At the r²SCAN level, a Cu-on-Ni substitution in LaRhNiSi2 [I-4m2, No. 119] (1 in every 5 substituted) shows an a of 4.128 Å, a unit cell dimension c of 10.03 Å, a mean dopant–neighbour distance over the 4 closest atoms of 2.435 Å and a volumetric strain based on volume per atom of 0.341 %.